Simulation summary

LDA on r2SCAN+rVV10 geometries predicts that a free-standing (100) film of 6 cation layers cut from monoclinic (P21/c) ZrO2 (with 1 H2O taken up on each face per 28 Å² cell) (remark: not checked against measurements) has an excess energy over the bulk monoclinic (P21/c) polymorph and free H2O molecules at 0 K of 182.7 meV per cation.
PBEsol on r2SCAN+rVV10 geometries gives a freestanding (010)-oriented HfO2 thin film 6 cation layers thick, cut from the ferroelectric orthorhombic Pca2_1 phase (polar along c, each face carrying 1 H2O per 26 Å² surface cell) (remark: not checked against measurements) an excess energy over the bulk monoclinic (P21/c) polymorph and free H2O molecules at 0 K of 264.8 meV per cation and an energy of the parent bulk crystal relative to the bulk monoclinic (P21/c) phase of 60.0 meV per cation.
r2SCAN+rVV10 predicts that a freestanding (-111)-oriented monoclinic Hf0.5Zr0.5O2 (P21/c) thin film with a thickness of 5 cation layers (interleaved Hf and Zr planes, top and bottom surfaces each with 6 H2O adsorbed per 44 Å² cell) (remark: not checked against measurements) has an excess energy over the bulk monoclinic (P21/c) polymorph and free H2O molecules at 0 K of -263.6 meV per cation.